formula  space group  system  functional  surface energy [J m⁻²]
tetragonal perovskite sodium tantalate  -  (1 0 0) face  DFT-r2SCAN  1.21
GePN3  P2_1  (2 0 -1) face  DFT-r2SCAN  1.52